Ni$_9$ZnBi$_2$ [P4/mmm] by MS0 (remark: doubtful) → cell volume per atom 12.6 Å³/atom
Ca$_3$PbSe$_4$ [P4/mmm] by DFT-r2SCAN → cell volume per atom 27.2 Å³/atom